Calculated properties

- AlSrHO₂ (Pmma, No. 51): r2SCAN meta-GGA density 4.54 g/cm³, cohesive energy Ec 5.18 eV per atom